First-principles data

Task: estimate the DFT (PBEsol) result for CdCa2O3 in Immm (remark: without LO-TO splitting).
Answer: ω_max(Γ) 410 cm^-1

Q: What does SevenNet-l3i5 (machine-learned potential) give for Zn3Hg2MgTe6 in P3m1 (remark: without LO-TO splitting)?
A: The ω_max(Γ) is 239 cm^-1.

Task: estimate the MACE-MPA-0 (machine-learned potential) result for CoAl2Si2 in C2/m (remark: without LO-TO splitting).
Answer: ω_max(Γ) 351 cm^-1

Q: What does SevenNet-0 (machine-learned potential) give for Sr4TeSe3 in P4/mmm (remark: without LO-TO splitting)?
A: The ω_max(Γ) is 147 cm^-1.